| Crystal | Case | Method | Distance from the Al atom to its nearest neighbour, O (charge +3) [Å] | Displacement of the Al atom from the lattice site (charge +3) [Å] | Distance from the Al atom to its nearest neighbour, O (charge +2) [Å] | Displacement of the Al atom from the lattice site (charge +2) [Å] | Distance from the Al atom to its nearest neighbour, O (charge 0) [Å] | Displacement of the Al atom from the lattice site (charge 0) [Å] |
|---|---|---|---|---|---|---|---|---|
| hexagonal La2O3 | point defect Al_{La} | HSE06 hybrid DFT | 1.77 | 0.60 | 1.76 | 0.62 | 1.79 | 0.85 |